First-principles data

Ga11 Ti4 Zn1 [P4mm, No. 99] by DFT-r2SCAN => mean Bader charge (Ti) 1.19 e, mean Bader charge (Zn) -0.28 e, mean Bader charge (Ga) -0.41 e
La3PSe2 [Immm] by r2SCAN+rVV10 => mean Bader charge (La) 1.60 e, mean Bader charge (P) -1.89 e, mean Bader charge (Se) -1.46 e
Ga1 Mg23 Y6 [Fm-3m, No. 225] by DFT-r2SCAN => mean Bader charge (Y) 1.37 e, mean Bader charge (Mg) -0.25 e, mean Bader charge (Ga) -2.39 e
Ni1 Sc1 Sn3 [Cmmm, No. 65] by DFT-r2SCAN => mean Bader charge (Sc) 1.51 e, mean Bader charge (Ni) -0.71 e, mean Bader charge (Sn) -0.27 e
LaScCo4B4 [P4/mmm] by DFT-r2SCAN => mean Bader charge (La) 1.51 e, mean Bader charge (Sc) 1.69 e, mean Bader charge (Co) -0.19 e, mean Bader charge (B) -0.61 e
Ba2 Ga3 Pt1 [Pmm2, No. 25] by DFT-r2SCAN => mean Bader charge (Ba) 1.25 e, mean Bader charge (Pt) -1.34 e, mean Bader charge (Ga) -0.39 e
Ir1 K4 O5 [I4, No. 79] by DFT-r2SCAN => mean Bader charge (K) 0.84 e, mean Bader charge (Ir) 2.06 e, mean Bader charge (O) -1.08 e
CsLiTiCl6 [P312] by r2SCAN+rVV10 => mean Bader charge (Cs) 0.90 e, mean Bader charge (Li) 0.91 e, mean Bader charge (Ti) 2.13 e, mean Bader charge (Cl) -0.66 e